Calculated properties

BaCaTe$_6$Tl$_8$ (I4/m) by r2SCAN+rVV10 → bulk modulus 27 GPa
N$_2$NaNb (R$\bar{3}$m) by HSE06 → computed electronic band gap 1.91 eV
MgSe$_4$Zn$_3$ (110) surface (Pmn2$_1$) by r2SCAN → ionization energy 6.33 eV
LaMoO3 (Pnma) by r2SCAN → formation enthalpy -2.81 eV per atom
O$_3$ScSi (P2$_1$/c) by r2SCAN → computed direct band gap 4.03 eV
As$_2$GePd (Cc) by r2SCAN+rVV10 → magnetization M 0.00 μB per atom
IPb$_3$Se$_3$Tl (Pm$\bar{3}$m) by r2SCAN+rVV10 → magnetization M 0.00 μB per atom
platinum monosulfide (P4$_2$/m) by HSE06 → magnetization M 0.00 μB per atom
CaNiScO4 (P21/c) by r2SCAN+U → density ρ 4.39 g cm⁻³, energy relative to the most stable decomposition products 36 meV/atom
CuPd$_2$ (Pnma) by r2SCAN → density ρ 11.03 g cm⁻³, energy of cohesion 4.10 eV per atom, N(E$_F$) 0.827 per eV per atom
C$_2$TaZr (P4/mmm), ISPIN = 1 by r2SCAN → density ρ 10.27 g cm⁻³, energy of cohesion 8.07 eV per atom, N(E$_F$) 0.271 per eV per atom
PtRuO4 (I41md) by LAK → largest atomic magnetic moment 1.00 Bohr magnetons, magnetization 0.00 T, energy by which FM order is favored over the best competing order -132 meV per magnetic atom